Computed values

crystal; space group; case; method; result
tetragonal TiMnAg6; P4/mmm; -; MACE-MPA-0 (machine-learned potential); formation energy 0.18 eV per atom
monoclinic Co2Ni3Pd3; P2/m; +1% uniaxial deformation along [010]; EAM (force field); "energy relative to the unstrained cell 0.518 meV/atom; uniaxial stress, positive in tension 1.284 GPa"
Ti3VO8; Immm; -1.5% biaxial strain in the (100) plane; HSE06; calculated band gap 2.47 eV
rhombohedral Ge7Si6C; R3m; -; PBEsol; formation energy 0.18 eV per atom